Calculated properties

Q: What does PBEsol give for Si: silicon with 1 B and 1 P added, and 4 Si removed, structure f54c82?
A: The energy from the start is -0.51 eV.

Task: estimate the PBEsol result for HfO2: monoclinic HfO2 with 2 F and 1 N added, and 2 O removed, in charge state −1, structure 0c27d1.
Answer: energy from the start -1.02 eV